Calculations on an O atom (bonded to 2 Ga and 1 Zn at 1.86 to 2.06 Å) in amorphous In-Ga-Zn oxide (In:Ga:Zn = 1:2:1) (defect-free, quenched sample 1) with r2SCAN with semicore states (remark: such values missed their lab check; a learned potential made the glass) yield a ¹⁷O C_Q of 3.71 MHz.

With LAK on r2SCAN geometries, we obtain for an O atom (bonded to 2 In, 1 Ga and 1 Zn; 3.43 Å from the defect) at an O vacancy holding two H (charge +2; as one H on metal and a hydroxyl; the missing O was bonded to 1 In, 1 Ga and 1 Zn; nearest metals Zn at 1.9 Å, Ga at 2.0 Å, In at 2.5 Å, Ga at 2.7 Å and Ga at 3.1 Å) in InGaZnO4 (amorphous) (remark: such values missed their lab check; a learned potential made the glass) a ¹⁷O C_Q of 0.27 MHz.